Calculated properties

amorphous In-Zn-O with In:Zn = 1:1, In atom (bonded to 5 O; 3.08 Å from the defect) at interstitial H (charge -1; as a hydroxyl; nearest metals Zn at 2.5 Å, Zn at 2.5 Å, In at 2.6 Å, In at 2.9 Å and In at 3.1 Å) | HSE06 on r2SCAN geometries (remark: such values missed their lab check, which had only other elements; a learned potential made the glass; it may ionize in a larger cell; metals trap two of the electrons, and in HSE06 such forms are almost never as stable as charge +1; includes a lasting rearrangement of the glass) | quadrupole coupling C_Q of ¹¹⁵In 256 MHz
Al1 N1, chromium replacing aluminum, defects with charge -1 and 4 unpaired electrons, no phonon scattering by free carriers, mean over crystal directions | PBEsol (partly with r2SCAN force constants) + T-matrix and Boltzmann transport (remark: the same calculation in r2SCAN missed its lab check on dopants that give free carriers; the defect's scattering is probably a little low; leaves out scattering by the defect's spin or reorientation; sensitive to a small gap between the defect's levels) | lattice thermal conductivity at 300 K (1e17 defects/cm³) 311 W/(m K) | lattice thermal conductivity at 300 K (1e18 defects/cm³) 297 W/(m K) | lattice thermal conductivity at 300 K (1e19 defects/cm³) 239 W/(m K) | lattice thermal conductivity at 300 K (1e20 defects/cm³) 115 W/(m K) | lattice thermal conductivity at 300 K (1e21 defects/cm³) 33.4 W/(m K)
H interstitial near the Al<sub>2</sub>O<sub>3</sub>–Ge(001) interface, 0.5 Å into the amorphous Al2O3 from interface 2, the lower (001) face of Ge against Al2O3, bonded to 1 O at charge +1, bonded to 1 O at charge -1 | HSE06 (remark: one site in one model; shallow levels aren't counted; the H stays a proton, with its electrons on the stack's own atoms) | stable charge with the Fermi level at the VBM of Ge 1 e | stable charge with the Fermi level at the CBM of Ge -1 e
loss of H⁺ from [Cr(C<sub>2</sub>HO<sub>4</sub>)(H<sub>2</sub>O)<sub>4</sub>]²⁺ to form [Cr(C<sub>2</sub>O<sub>4</sub>)(H<sub>2</sub>O)<sub>4</sub>]⁺ in aqueous solution, ligand, in any protonation state: oxalate | ωB97M-V/SMD//B3LYP-D4 with 12 explicit outer waters (remark: this method missed its lab check; the method's mean absolute error on like measurements is 1.6 log units) | pKa at 25 °C -6.6 | standard Gibbs energy of reaction at 25 °C -37.7 kJ/mol
reaction Rh(EtCp)(cod)* + O* → Rh(cyclo[C(CHCH3)CHCHCHCH])(cod)* + OH* on Rh(100), cod: 1,5-cyclooctadiene | RPBE//rev-vdW-DF2 (remark: an adsorbed state has a lower form, perhaps behind a barrier) | activation barrier from the separately adsorbed reactants 0.87 eV
Ir(111), with a quarter layer of O in fcc hollows (2×2), band of the antisymmetric Ru-C stretch of CH bonded to two C and Ru (mixed with the skeletal bend at Ru bonded to 10 C; skeletal bend at C bonded to three C and Ru; the higher in wavenumber of 2 such; one mode per cell) at the reacting site after the step Ru(EtCp)2 → C14H17Ru* + H* (Ru(EtCp)2 dissociates at a C-H bond of an ethyl's CH3), 1.0 nm² cell | PBEsol (remark: the product may have lower forms) | mean length of the stretching bonds 2.177 Å
amorphous In-Zn-O with In:Zn = 2:1, O atom (neighbours In at 2.04 Å (which has 5 O), In at 2.09 Å (6 O), In at 2.12 Å (5 O)), quenched configuration 3, free of defects, after an energy-lowering rearrangement, broadening width 1 eV, measured ZnO peak used as the energy calibration standard | LAK with a full core hole on r2SCAN geometries (remark: not checked against measurements; a learned potential made the glass) | peak cross-section of the O K-edge absorption (1st of 3 peaks) 1.01 Mb | peak cross-section of the O K-edge absorption (2nd of 3 peaks) 0.58 Mb | peak cross-section of the O K-edge absorption (3rd of 3 peaks) 0.60 Mb
bilayer of α-In2Se3-type Ga2Te3 (fourfold side up) on α-In2Se3-type Ga2Te3 (fourfold side down) in AbBcA CaBbC stacking, registry given bottom first, anions in caps | LDA (remark: not checked against measurements; rough, as the gap is nearly or fully closed; a layer's own planes slip at some shifts, so it may keep its form only by symmetry) | valence band maximum relative to the vacuum above -4.385 eV | conduction band minimum relative to the vacuum above -4.647 eV
CH<sub>2</sub>CHNCH<sub>2</sub> adsorbate on NiAl(100), Al-terminated | rev-vdW-DF2 (remark: this method missed its lab check) | adsorption energy (negative if bound) -3.40 eV | formation energy (against CH4(g), NH3(g) and H2(g)) 1.62 eV
ligand-exchange pathway from Ta(CH<sub>3</sub>)<sub>2</sub>Cl<sub>3</sub> + Al(CH<sub>3</sub>)<sub>3</sub> to Ta(CH<sub>3</sub>)<sub>3</sub>Cl<sub>2</sub> + Al(CH<sub>3</sub>)<sub>2</sub>Cl in the gas phase | ωB97X-D3(BJ) | reaction entropy at 298 K and 1 bar 2.5 J/(mol K) | zero-point contribution to the reaction enthalpy -0.1 kJ/mol
tetragonal BaTiO<sub>3</sub>, argon at an interstitial site, under the most favourable growth conditions for the dopant, Δμ_Ar = 0 eV relative to the elemental phase | r2SCAN with HSE06 band edges (remark: the perfect host is probably unstable at 0 K; a lower state may be missing; not checked against measurements) | formation energy with Fermi level at valence band top (charge +1) 6.25 eV
monoclinic β polymorph of Ga<sub>2</sub>O<sub>3</sub> (C2/m) with Ga-site Mn doping (site fraction 8.33%, dopant density 3.2×10²¹/cm³), periodic neutral doping, 6 O neighbour shell, cell fixed at the r2SCAN lattice of the undoped host, local symmetry m | r²SCAN (remark: not checked against measurements; another form is close in energy, and other methods may prefer it) | mean linear lattice strain if the cell were freed 0.126 % | lattice strain along a if the cell were freed -0.813 % | lattice strain along b if the cell were freed 0.754 % | lattice strain normal to a and b if the cell were freed 0.437 % | linear lattice strain per dopant density 0.40 Å³ | computed change in the band gap from the dopants' lattice strain alone -0.026 eV